* the aqueous reaction HF + Zr(OH)3(OSi(OH)3) → SiF(OH)3 + Zr(OH)4, undissociated molecules at 1 mol/L in pure water, no explicit solvent: ωB97M-V/C-PCM//B3LYP-D4 (remark: checked against only a few measurements) reaction free energy at 25 °C -19.4 kJ/mol
* non-crystalline In–Ga–Zn oxide with [In]:[Ga]:[Zn] = 1:2:1, O atom (neighbours Ga at 1.84 Å (which has 4 O), Ga at 1.92 Å (4 O), Zn at 2.02 Å (4 O); 2.56 Å from the defect) at interstitial H (charge 0; as H on metal; nearest metals Zn at 1.7 Å, Ga at 2.5 Å, Ga at 2.8 Å, Ga at 2.9 Å and In at 2.9 Å): LAK on r2SCAN geometries (remark: a learned potential made the glass; this form is never the stable one in HSE06) Fermi contact coupling A$_{iso}$ of ¹⁷O -27.6 MHz, smallest-magnitude ¹⁷O A-tensor principal component -17.4 MHz, oxygen-17 principal hyperfine parameter A of intermediate magnitude -17.6 MHz, largest-magnitude principal component of the oxygen-17 hyperfine interaction -47.8 MHz
* tBuCOOH adsorbed on β-Si3N4(0001) with 6.0 F and 6.0 NH per nm², coverage 0.67 per nm², intact: ωB97M-V//r2SCAN+rVV10 (remark: not checked against measurements) E$_{ad}$ (negative values indicate attraction to the surface) -0.83 eV
* gas-phase dissociative electron attachment e⁻ + VCl3(NMe2) → VCl2(NMe2) + Cl⁻: ωB97M-V//ωB97X-D3(BJ) (remark: not checked against measurements) minimum energy thermochemically required for the reaction at 0 K -0.30 eV
* zinc oxide, Se substituting for O, charge +1, spin 1/2, about C1 symmetry, nucleus: Zn with 3 O at 1.93 to 1.95 Å and 1 Se at 2.39 Å, 2.39 Å from the atom with the most spin: DD-PBE0 on HSE06 geometries ⁶⁷Zn quadrupolar coupling constant C$_Q$ 30.0 MHz, spin-up minus spin-down electron count in the atom's Voronoi cell 0.024 electrons
* porous OSG (SiCOH) network of composition Si$_{27}$C$_{18}$O$_{45}$H$_{54}$ with three Si atoms for every two methyl groups, reaction Si-CH3 + H2 → Si-H + CH4 of one molecule with one Si-CH3 bond, at one 1.84 Å bond picked for a low transition state, with the attacked Si bonded to 3 O and 1 C, and the leaving C to 3 H and 1 Si at angles of 109°, 111° and 112° to the bond, in the product: r2SCAN+rVV10 (remark: the glass is a bond-switching model) Bader charge on Si at the site of attack 3.13 e, net Bader charge on the reacting molecule's attacking H -0.67 e
* gas-phase reaction PMe2(OEt) → PMe2 + OEt: ωB97M(2)//PBE0-D3(BJ) (remark: not checked against measurements) bond dissociation enthalpy at 298 K 358.9 kJ/mol
* perovskite CaZrO3, (001) film at +3% biaxial strain, space group Cc: DFT (LDA) (remark: not checked against measurements) strain energy with respect to the stress-free structure 122.3 meV per formula unit, average in-plane normal stress (positive in tension) 5.9 GPa
* H-covered Si(001)-2×1 with unrebonded SB steps, reaction H* + H* → H2(g) (recombinative desorption) at two neighbouring atoms of a step's edge (Ge-H and Ge-H), 4.73 nm² cell: r2SCAN+rVV10 (remark: not checked against measurements; a state with two lone dangling bonds may have a lower, spin-polarized form) energy of reaction to the adsorbed products (desorption not included) 1.88 eV
* non-crystalline In–Ga–Zn oxide with [In]:[Ga]:[Zn] = 2:1:1, In atom (with a share of the trapped electrons; neighbours O at 2.10, 2.27 and 2.53 Å; nearest metal Zn at 2.60 Å; 3.08 Å from the defect) at interstitial H (charge -1; as a hydroxyl; nearest metals In at 2.6 Å, In at 2.6 Å, Ga at 2.6 Å, In at 3.0 Å and In at 3.1 Å): DFT-r2SCAN (remark: such values missed their lab check, which had only other elements; a learned potential made the glass; it may ionize in a larger cell; metals trap two of the electrons, and in HSE06 such forms are almost never as stable as charge +1; includes a lasting rearrangement of the glass) C_Q (e²qQ/h) of ¹¹⁵In -384 MHz, η (EFG) 0.33
* amorphous HfO2 with 6.7 OH per nm², reaction O-H* + Ru(EtCp)(dmpd) → O-Ru(EtCp)* + Hdmpd (Ru(EtCp)(dmpd) = (2,4-dimethylpentadienyl)(ethylcyclopentadienyl)ruthenium), 1.19 nm² cell, gas at 10 Pa: transition-state theory on HSE06-D3(BJ)//r2SCAN+rVV10 (remark: not checked against measurements; one patch of a glass that a learned potential made) Arrhenius-form activation energy for release of the gaseous product from the surface at 250 °C 0.87 eV, log10 of the desorption rate constant of the gaseous product in s⁻¹ at 250 °C 11.7
* a-SiO$_2$ after densification, one HF molecule, at one cell's bottleneck, in a ring of 6 Si and 6 O atoms, centred 1.8 Å from the nearest atom of the undisturbed glass, closest contact H to O 1.38 Å: r2SCAN+rVV10 (remark: the glass is a bond-switching model) hop distance over the barrier 3.7 Å, greatest start-to-end displacement of an atom of the glass matrix in the activated hop 0.5 Å, energy barrier for that single jump from its higher-energy side at coarser settings 1.15 eV, diffusion barrier of that individual hop from its more stable site, with coarser settings 1.17 eV